Computed values

When S-doped a-Ti₀.₅₀Si₀.₅₀/Si contact sample 26 (dopant on Si site 1, layer 1, coordination: 3 Ti + 3 Si) is calculated with PET-MAD (a learned potential, unrelaxed), the segregation energy ΔE_seg vs. bulk is -0.899 eV.
When the σ-bond insertion of CF₂ into H₃Si–Cl is calculated with CCSD(T) at the basis limit, the BE of the complex is 5.12 kJ/mol, the barrier to insertion is 54.08 kJ/mol and the reaction energy ΔE is -87.15 kJ/mol.
When P for Si in plane 5 (site 1, with 4 Si as neighbours) at a contact of amorphous Co0.50Si0.50 on Si, sample 1 is calculated with a tunnelling model on r2SCAN (our DFT code, unrelaxed, k points: 4), the log10 of the specific contact resistivity in Ω·cm² is -9.47.
We ran a tunnelling model on r2SCAN (VASP, relaxed, k points: 6) on B for Si in plane 5 (site 1, with 1 Ge and 3 Si as neighbours) at a contact of amorphous Ti0.33(Si,Ge)0.67 on Si0.5Ge0.5, sample 4 and found that its log10 of the specific contact resistivity in Ω·cm² is -9.44.
We ran the mean of r2SCAN and BEEF-vdW on O2 on Re(0001) at -3% strain, with oxygen at 3/4 ML (remark: a saddle wasn't confirmed) and found that its O₂ dissociation activation energy E_a is 0.35 eV, its dissociative chemisorption energy ΔE_diss of O₂ is -5.67 eV and its φ of the starting surface before O₂ is added is 6.61 eV.
When C hopping along O-Si⁴⁺-O at a Si(110)/SiO2 interface, model A (around 8: Si-O-Si 129° and 153°) at +5.2% strain is calculated with hybrid DFT (HSE06), the energy difference for the hop (final minus initial) is -0.718 eV and the activation energy for migration is 1.89 eV.
When a Σ3(112) grain boundary in Mo with O in hole 2 and O for its tight atom, in a 2-fold cell is calculated with r2SCAN (our DFT code, relaxing), the grain boundary segregation energy per defect is -1.56 eV, the E_GB is -1.46 J m⁻² and the excess volume per unit area is 0.694 angstrom.
We ran CCSD(T) (PySCF, jul-cc-pV(D+d)Z) on molecular H(H₃C)₂Si-OSiF₃ and found that its Si–O BDE is 5.799 eV and its energy of reaction with atomic F is -0.539 eV.
We ran r2SCAN (VASP, four layers) on O/Tc/W/Tc(0001) at +5% strain and found that its energy of adsorption of oxygen at 1/4 ML surface coverage is -4.17 eV, its energy of adsorption of additional oxygen from 1/4 up to 1/2 monolayer coverage is -4.08 eV, its differential E_ad of O (θ from 1/2 to 1 ML) is -2.88 eV, its work function shift at 1/4 ML coverage is 0.091 eV and its out-of-plane O vibration frequency at 1/4 monolayer is 486 cm^-1.
We ran LDA (CP2K, on a learned potential's structure, transmission mesh ang: 180) on the Cu Σ3(112) grain boundary and found that its specific resistance is 0.1047 fΩ m².
We ran kinetic Monte Carlo on the mean of r2SCAN and BEEF-vdW on O/Pt(1 ML)/Ir(111) (1000 L O₂ dosed at 400 K) and found that its Θ(O) is 0.00 ML.
We ran PET-MAD (a learned potential) on the O-decorated Ru (101̄1) grain boundary (interstitial site 2 + loose substitutional site) and found that its grain boundary segregation energy per defect is -1.65 eV, its E_GB is -3.62 J m⁻² and its excess volume per unit area is 1.54 angstrom.